At the rev-vdW-DF2 level, an ordered monolayer of the carboxylic acid C7H5F9O2 (R-COOH → RCOO* + ½ H2, R = 1H,1H,2H,2H-perfluorohexyl) on bare Cu(100) (remark: this kind of calculation missed its lab check) shows a most stable coverage by energy per molecule (among 2.25, 2.63 and 3.16) of 2.25 molecules/nm². At the r2SCAN ΔSCF level, a F–Ti defect pair (F<sub>O</sub>–Ti<sub>Hf</sub>) in HfZrO<sub>4</sub> in Pc (polar orthorhombic phase, Hf and Zr in alternate (001) planes, charge +1, on the O site with 2 Hf at 2.04 to 2.13 Å and 1 Zr at 2.17 Å, atom: Ti with 6 O at 1.87 to 2.25 Å and 1 F at 2.34 Å, part of the defect) (remark: such values missed their lab check, which had only other elements) shows a Ti 2p core-level shift with respect to Ti_Hf in the 0 charge state of 0.17 eV, a Ti 2p BE shift due to initial-state effects, relative to the Ti-on-Hf defect at q = 0 of 0.11 eV and a final-state relaxation contribution to the Ti 2p BE shift (reference: Ti on the Hf sublattice at charge 0) of 0.06 eV. At the r2SCAN molecular dynamics level, the S knock-on in WS<sub>2</sub> (2H polytype, bonded to 3 W, 168-atom cell at 0 K, r2SCAN+rVV10 lattice, recoil about 3° off [11-20] and 47° from a bonded neighbour, impact parameter 0.2 Å to the S atom 3.2 Å ahead) shows a largest single-atom E<sub>kin</sub> excluding the struck atom, following a recoil of 6.91 eV of 1.0 eV, a largest single-atom E<sub>kin</sub> excluding the struck atom, following a recoil of 9.95 eV of 1.5 eV, a largest single-atom E<sub>kin</sub> excluding the struck atom, following a recoil of 11.9 eV of 1.6 eV, a largest single-atom E<sub>kin</sub> excluding the struck atom, following a recoil of 14.3 eV of 2.1 eV, a largest single-atom E<sub>kin</sub> excluding the struck atom, following a recoil of 17.2 eV of 3.1 eV and a largest single-atom E<sub>kin</sub> excluding the struck atom, following a recoil of 20.6 eV of 5.2 eV. According to HSE06 on r2SCAN+rVV10 geometries, aluminum-doped, cation-deficient Zn<sub>0.67</sub>Mg<sub>0.33</sub>O, hexagonal BN-like polymorph with planarity enforced, 4.17% dopant and 2.08% compensating vacancies on cation sites (fully relaxed, single Zn<sub>29</sub>Mg<sub>16</sub>Al<sub>2</sub>O<sub>48</sub> SQS) (remark: not checked against measurements) has an energy relative to the wurtzite-type (B4) structure of 51.4 meV per formula unit. According to PBEsol on HSE06 geometries, Si on Y's site next to Zr on Y's site in cubic Y2O3 in Ia-3 (charge +1, spin 1/2, on the Y site with 6 O at a mean 2.28 Å and the Y site with 6 O at a mean 2.28 Å, about C1 symmetry, nucleus: Si with 4 O at 1.66 to 1.69 Å, part of the defect, 3.84 Å from the atom with the most spin) (remark: this charge is never the stable one; the isotropic part lacks core polarization) has an isotropic HFCC of ²⁹Si of -29.0 MHz and a silicon-29 dipolar hyperfine coupling constant (A∥ − A<sub>iso</sub>)/2 of -0.80 MHz. At the r2SCAN level, ZnSe (F-43m) with P on 6.25% of the Se sites (1.4×10²¹ cm⁻³) (periodic array of neutral dopants, at the undoped r2SCAN lattice, no spin-orbit coupling) (remark: the same calculation in HSE06 missed its lab check) shows a theoretical ΔE<sub>g</sub> (undoped host, same hole density, jellium background) of 0.037 eV, an increase in the optical gap ΔE<sub>g</sub>,opt (undoped host, equal hole density in jellium) of 0.463 eV, an optical mass of the pristine host at the same hole density with compensating jellium of 0.724 m_e and an unscreened plasmon energy of the undoped host at matched hole density in a homogeneous neutralizing background of 1.62 eV. At the r2SCAN with HSE06 band edges level, Zn-site C in ZnSe (under the most favourable growth conditions for the dopant, Δμ_C = 0 eV and Δμ_Zn = -1.7 eV relative to the elemental phases) (remark: not checked against measurements) shows a defect formation energy at the valence band maximum (q = -1) of 6.27 eV and a defect formation energy at the valence band maximum (q = -2) of 8.51 eV. According to r2SCAN, cubic rocksalt (B1) ZnO with 4.17% cobalt substitution on the cation sublattice (fully relaxed, single Zn<sub>46</sub>Co<sub>2</sub>O<sub>48</sub> SQS) (remark: the same calculation in r2SCAN+rVV10 missed its lab check; a structure has almost no gap, so the k-mesh may be too coarse) has an energy relative to the wurtzite-type (B4) structure of 199.4 meV per formula unit. According to ωB97X-D3(BJ), the gas-phase oxidative addition of CH<sub>3</sub>CH<sub>2</sub>I to Pt(CH<sub>2</sub>CHCH<sub>2</sub>)<sub>2</sub> to form Pt(CH<sub>2</sub>CHCH<sub>2</sub>)<sub>2</sub>(C<sub>2</sub>H<sub>5</sub>)I has a C–I distance in the product (broken bond) of 3.28 Å, a MBO of the broken C–I bond in the product of 0.03, a length of the new platinum–carbon bond in the reaction product of 2.10 Å, a Mayer bond order of the new Pt-C bond in the product of 0.82, a length of the new platinum–iodine bond in the reaction product of 2.65 Å and a Mayer bond order of the new Pt-I bond in the product of 0.77. At the PBEsol on r2SCAN geometries level, Ir on Ta's site in Ta2AlC in P63/mmc (remark: not checked against measurements) shows a defect formation energy of dissolved Ir, chemical potentials fixed by bulk Ir and bulk Ta of 2.04 eV. At the transition-state theory with Eckart tunneling on ωB97M-V//ωB97X-D3(BJ) level, the gas-phase abstraction Mo((CH3)3CN)2(N(CH3)2)2 + CH3 → Mo((CH3)3CN)2(CH3NCH2)(N(CH3)2) + CH4 (remark: not checked against measurements) shows a log10 of the per-collision reaction probability at 100 °C in the high-pressure limit of -8.6, a log10 of the per-collision reaction probability at 200 °C in the high-pressure limit of -7.8, a log10 of the per-collision reaction probability at 300 °C in the high-pressure limit of -7.3 and a log10 of the per-collision reaction probability at 400 °C in the high-pressure limit of -6.9. According to rev-vdW-DF2, the band of the rock of NH2 bonded to Si (4 modes per cell) at the reacting site after the step N-H* + SiMe3(NMe2) → N-SiMe3* + HNMe2 on a-Si<sub>3</sub>N<sub>4</sub> surface model with NH<sub>2</sub> and NH terminations (areal densities of 4.3 and 4.3 nm⁻², respectively) (1.2 nm² surface cell) (remark: such values missed their lab check in r2SCAN+rVV10; one small patch, and a learned potential made the glass; the product may have lower forms) has a harmonic vibrational frequency (intensity-weighted average) of 906 cm^-1. According to HSE06, a C–Si defect pair (C<sub>B</sub>–Si<sub>B</sub>) in hexagonal BN (at the measured lattice, charge +1, spin 1/2, about C1 symmetry, nucleus: N with 1 C at 1.34 Å, 1 B at 1.48 Å and 1 Si at 1.74 Å, 1.74 Å from the atom with the most spin) has an atomic p spin population ρ<sub>p</sub> (PAW sphere) of 0.021 electrons. According to r2SCAN, an In atom (bonded to 5 O; 3.25 Å from the defect) at an O vacancy (charge +2; the missing O was bonded to 2 Ga and 1 Zn; nearest metals Ga at 2.0 Å, Zn at 2.2 Å, Ga at 2.2 Å, Ga at 2.9 Å and Ga at 2.9 Å) in amorphous In-Ga-Zn oxide (In:Ga:Zn = 1:3:2) (remark: such values missed their lab check, which had only other elements; a learned potential made the glass) has a quadrupole coupling constant C_Q of ¹¹⁵In of -360 MHz and an asymmetry parameter η of the electric field gradient tensor of 0.37. According to rev-vdW-DF2, the splitting of Al(CH<sub>3</sub>)<sub>3</sub>* into Al(CH<sub>3</sub>)<sub>2</sub>* and CH<sub>3</sub>* on the aluminum-terminated (110) face of Al<sub>3</sub>Ta already carrying 7.2 adsorbed bromine atoms per square nanometer (supercell area of 1.4 nm²) (remark: this method missed its lab check on clean surfaces' barriers; the layer has a lower arrangement that the search missed; the surface itself rearranges; counts from the reactant's rearranged layer; may include a further rebuilding of the surface; any barrier to entering the layer is left out) has an E<sub>TS</sub> − E(gas-phase reactant) of -0.07 eV. At the transition-state theory on rev-vdW-DF2//r2SCAN+rVV10 level, the etch step (*O)SiF3 + H2O(g) → *OH + SiF3(OH)(g) (H2O breaking the last Si-O back bond; once the site has reacted with 1 HF) on F-covered SiO<sub>2</sub>(0001) (α-quartz, 9.7 F/nm²) (cell area 1.44 nm²) (remark: r2SCAN+rVV10 missed its lab check on barriers) shows a log10 of the elementary-step rate per free surface site in s⁻¹ from the gas at p = 1 Torr and T = 25 °C of -11.1, a log10 of the elementary-step rate per free surface site in s⁻¹ from the gas at p = 1 Torr and T = 250 °C of -5.7, a log10 of the elementary-step rate per free surface site in s⁻¹ from the gas at p = 1 Torr and T = 600 °C of -2.7, a decadic logarithm of the barrier-crossing rate constant in s⁻¹ from the adsorbed state at 25 °C of -5.2 and a decadic logarithm of the barrier-crossing rate constant in s⁻¹ from the adsorbed state at 250 °C of 1.7. According to rev-vdW-DF2, Al(CH<sub>3</sub>)<sub>3</sub>(ads) on Al-precovered Rh(111) with an Al areal density of 11.9 × 10^14 cm⁻² (supercell area of 1.01 nm²) (remark: this method missed its lab check on clean surfaces; an adsorbed state may be short-lived; the search may have missed a lower arrangement of the layer) has an E<sub>ads</sub> (negative if bound) of -0.59 eV. According to ωB97M-V//ωB97X-D3(BJ), gaseous NbCl4(OSiMe3) (name: tetrachloro(trimethylsiloxo)niobium) has a proportion of Nb 4d character in the extra electron's orbital in the optimised anion structure of 68 %, a proportion of Cl 3p character in the extra electron's orbital in the optimised anion structure of 26 %, a residual weight of the relaxed anion's extra-electron orbital after projecting out the occupied free-atom shells of 6 % and a root-mean-square radius of the excess electron's orbital at the optimized anion geometry of 1.6 Å. At the B2GP-PLYP-D3(BJ)//ωB97X-D3(BJ) level, gaseous TeH(NiPr2) (name: (diisopropylamido)hydridotellurium) (remark: not checked against measurements) shows a vertical IE of 8.02 eV, an adiabatic EA with the anion optimized to a complex of weakly interacting fragments of 0.69 eV and a vertical electron detachment energy of the weakly bound anionic fragment complex of 2.24 eV. According to PBEsol, randomly placed Rh atoms on Si sites in RhSi in Pnma (12.0 per 100 lattice sites, or 24% of the Si sites) (remark: the lattice partly rebuilt itself on relaxing; a cell changed shape, which a film might not allow; not fully relaxed) has a typical Si–Si nearest-neighbor distance of 2.66 Å, a typical d<sub>NN</sub>(Si→Rh) of 2.35 Å and a typical Rh–Rh nearest-neighbor distance of 2.66 Å. According to optB88-vdW//rev-vdW-DF2, SiH<sub>4</sub> adsorbed on Si-terminated Mo<sub>3</sub>Si(110) precovered with 5.9 I per nm² (supercell area of 1.35 nm²) (remark: the same calculation in rev-vdW-DF2 missed its lab check on clean surfaces; it binds differently on the clean surface) has a weakening of adsorption relative to the clean surface (positive if weaker) of 1.04 eV. According to r2SCAN, layered hexagonal (held flat) AlN with Sb on 8.33% of the cation sites (stress-free, one quasi-random Al44Sb4N48 cell) (remark: not checked against measurements) has a lattice parameter a of 3.361 Å and a unit-cell parameter c of 4.224 Å. At the ωB97X-D3(BJ) level, the transition state of the gas-phase protolysis Pt(acac)2 + HN(CH3)2 → Pt(N(CH3)2)(acac) + Hacac (singlet path; Hacac: acetylacetone (enol), acac: acetylacetonate) shows a d(Pt–O) of the breaking bond of 2.09 Å, a Pt-O Mayer bond order (breaking bond) of 0.38, a d(H–N) of the breaking bond of 1.87 Å, a H-N Mayer bond order (breaking bond) of 0.09, an interatomic distance R(Pt-N) of the incipient bond of 1.98 Å and a Mayer bond order between the bond-forming Pt and N atoms of 0.82. According to ωB97M-V/SMD//B3LYP-D4, the fifth transition state in the aqueous oxidation of the Si-Si bond of SiF3-SiF3 (a cluster model of silicon) by peracetic acid (3 further explicit waters, etchant at 1 mol/L, multistep oxidation; at this point: 2 Si-O bonds form, Si-Si breaks and O-O breaks) has a bond order (Wiberg) of the Si–Si linkage to the departing fragment of 0.58, an IAO charge on the central Si atom of 1.54 e, an IAO partial charge of the leaving silicon atom of 1.76 e and a Wiberg index for the partially formed Si-O bond of 0.21. According to r2SCAN with HSE06 band edges, Sn on P's site in GaAl3P4 in P-43m (an ordered alloy, in the growth that favours it most, with chemical potentials relative to the elements of 0 eV for Sn and -1.05 eV for P) (remark: the defect may not keep this charge in a larger cell; an unsure finite-size correction; not checked against measurements) has a defect formation energy at the valence band maximum (q = +3) of 1.97 eV. According to PBE0-D3(BJ) on r2SCAN+rVV10 geometries, the reaction Si-H + HBr → Si-Br + H2 of one molecule with one Si-H bond in amorphous hydrogenated silicon with 10 at.% hydrogen content (simulated as H<sub>12</sub>Si<sub>108</sub>) (typical-bond average, N = 2) (remark: barely checked against measurements; a learned potential made the glass; probably about 0.2 eV too low, to judge by coupled cluster on molecules; the molecule may have easier ways to react) has a ΔE‡ relative to the molecule's lowest minimum beside the bond of 0.13 eV. According to binary-encounter-Bethe (BEB) theory on G0W0 levels//ωB97X-D3(BJ), gaseous GeEt2 (name: diethylgermanium) (remark: not checked against measurements) has a total electron impact ionisation cross-section at 70 eV of 16.7 Å², a total electron impact ionisation cross-section at 100 eV of 15.8 Å², a total electron impact ionisation cross-section at 200 eV of 12.0 Å², a total electron impact ionisation cross-section at 500 eV of 6.84 Å² and a total electron impact ionisation cross-section at 1000 eV of 4.09 Å². At the PBEsol level, the band of the Si-H stretch of SiH3 bonded to C (2 modes per cell) at the reacting site after the step Si2H6(g) → SiH3* + SiH3* (at the two atoms of one dimer (bare Si and bare C)) on Si(001)-(2×1) slab with the remaining surface sites passivated by hydrogen (2.4 nm² surface cell) (remark: the product may have lower forms) shows a d<sub>avg</sub> of the bonds involved in the stretching mode of 1.503 Å. According to HSE06 on r2SCAN geometries, an O atom (bonded to 3 Ga at 1.82 to 1.95 Å) in a-Ga-Zn-O (cation ratio Ga:Zn = 5:1) (defect-free quenched configuration #4) (remark: such values missed their lab check; a learned potential made the glass) has an oxygen-17 quadrupolar coupling C_Q of 5.02 MHz. At the HSE06 ΔSCF on r2SCAN+rVV10 geometries level, a surface O atom (bonded to H and 2 Hf; 0.2 Å above the adsorbate-free surface's top heavy atom) beside reacted HCOOH (split into CHO2 (on Hf) and H (on O)) on clean monoclinic HfO<sub>2</sub>(001) surface (surface coverage 0.95 nm⁻²) (remark: its lab check passed, but had no case like this; the surface is metastable, as it has a lower form; other products may be lower) shows an O 1s core-level binding energy (CLBE, from the surface's pre-adsorption vacuum level, aligned to one measured peak) of 537.66 eV and an O 1s CLS relative to the substrate component of 1.62 eV. According to PBEsol, diffusion of the pair of substitutional Al and a vacancy on Si sites along the (131) twin boundary in C54 TiSi2 (cell setting with a < b < c) (remark: not checked against measurements) has a barrier height for diffusive migration along [10-1] of 1.24 eV, a migration energy barrier for the in-plane direction perpendicular to [10-1] of 1.81 eV, a lowest activation energy for migration along the boundary minus that in the bulk of 0.44 eV and a migration barrier in the easiest direction minus the bulk's, plus the segregation energy of -1.00 eV. At the r2SCAN level, NiAl in Pm-3m (in shear on (110) along [1-10], other stresses relaxed) (remark: past the first instability in r2SCAN) shows a true shear stress at a shear strain of 49% of 20.6 GPa, a true shear stress at a shear strain of 52.5% of 21.7 GPa, a true shear stress at a shear strain of 56% of 21.9 GPa, a true shear stress at a shear strain of 57.8% of 21.6 GPa and a true shear stress at a shear strain of 59.5% of 21.0 GPa.